Calculated properties

formula, space group, case, functional, remark, result
NaSc8TaW3C9F6, Cm, -, r2SCAN, -, formation enthalpy -1.68 eV per atom
CuAu2O4, I41/a, (211) slab, r²SCAN+U+rVV10, may be polar, γ_surf 1.49 J/m²
As2O3, P21, -, r²SCAN+rVV10, -, magnetic moment per atom 0.00 μ_B/atom
Y2Te3, C2/m, -, r²SCAN+D4, -, modulus of rigidity (G) 11 GPa; Young's modulus 28 GPa
Ni4C, Pmma, -, r2SCAN, the magnetic order is undecided, magnetic moment per atom 0.20 μ_B/atom
KZr30Ge6Si2N10Te4, P2/m, -, r2SCAN, -, magnetic moment per atom 0.00 μ_B/atom
MgF2, Pbcn, -, r2SCAN, -, magnetic moment per atom 0.00 μ_B/atom
PdCu3Zn2, C2, no spin, r2SCAN, -, formation enthalpy -0.21 eV per atom
L12 NbRu3, -, -, the RPA on formation and cohesion (on r²SCAN's orbitals), -, RPA-calculated E_form -0.15 eV per atom; E_coh (RPA) 6.82 eV per atom
CsNdIr4Si4, P4/mmm, (001) slab, r2SCAN, -, WF 0.71 eV
Ba4As2Se, Cc, -, r2SCAN, -, mass per unit volume 5.20 g/cc; decomposition energy (negative if stable) -27 meV/atom; atomization energy per atom 4.01 eV per atom
Sr2PtO3, Imm2, (010) surface, r²SCAN+rVV10, -, ionization energy 2.27 eV